1. vacancy-ordered double perovskite rubidium hafnium chloride: SevenNet-0 (machine-learned potential) atomic volume 31.3 A^3/atom
2. L10 AuCu (P4/mmm), (110) surface, 8.0 Å film: PBEsol N(E) within ~0.2 eV of EF 0.281 states/eV per atom
3. Sn3GaIn2 (I-4m2, #119): PBEsol (remark: doubtful: it includes the strain energy of another functional's geometry) enthalpy of mixing ΔH_mix from the I-4m2 end members GaSn and InSn 12.47 meV per atom
4. Ti2P (P31m, #157), substitutional sulfur impurity at the phosphorus site (site 2 of 2), substitution level 1/9: LAK (remark: doubtful) N(E) within ~0.4 eV of EF 0.722 states/eV per atom
5. SnGeSTe (R3m, #160), (11-20) surface plane, 4.2 Å thick film: PBEsol VBM depth below vacuum 4.85 eV
6. antifluorite diberyllium boride, (111) surface plane, 7.9 Å thick film: r²SCAN+D3(BJ) (remark: doubtful: it includes the strain energy of another functional's geometry) surface energy γ 2.04 J/m²
7. HgTe (F-43m), (110) surface, 7.0 Å film: PBE CBM depth below vacuum 4.23 eV [observed: HgTe (F-43m): electron affinity 5.5 eV]
8. ordered MgS0.25Te0.75 (P3m1, #156): r²SCAN calculated largest eigenvalue gap in the neighborhood of the Fermi level 2.427 eV, calculated energy gap between occupied and unoccupied states 2.427 eV
9. Cu6Br5Cl (P31m, #157): GFN1-xTB (tight binding) electron effective mass 0.33 mₑ
10. hafnium disulfide (P6_3/mmc, #194), 2D sheet, 4 ML: LDA cleavage energy Ecl 0.21 J/m²
11. Sc2CSe (R3m, #160), neutral vacant scandium site (7-fold site), 28 atoms/cell: PBE maximum host-atom displacement 0.495 Å
12. GeSi5 (P3m1, #156), neutral vacant silicon site (site 3 of 10), 48-atom simulation cell, Si-rich chemical potentials: PBE E_form 2.82 eV